Calculations on a free-standing (010) film of 6 cation layers cut from antipolar orthorhombic (Pbca) Hf0.5Zr0.5O2 (indexed on a 10.0 × 5.2 × 5.1 Å cell, Hf and Zr in alternate planes, at +3% biaxial strain, bare) with r²SCAN+rVV10 (remark: not checked against measurements; it may have no barrier to the lower form; only metastable) yield a magnitude of the in-plane cation off-centering relative to the anions at the slab center of 0.062 Å and an unsigned cation–anion polar displacement along the film normal at mid-thickness of 0.006 Å.